NiPt [#141] by r²SCAN → states at the Fermi level per eV per atom of its element (Ni 3d) 1.28, states at the Fermi level per eV per atom of its element (Pt 5d) 0.67
ScNiCuGa [#216] by r²SCAN → states at the Fermi level per eV per atom of its element (Sc 3d) 0.71, states at the Fermi level per eV per atom of its element (Ni 3d) 0.59, states at the Fermi level per eV per atom of its element (Cu 3d) 0.16, states at the Fermi level per eV per atom of its element (Ga 4s) 0.027, states at the Fermi level per eV per atom of its element (Ga 4p) 0.45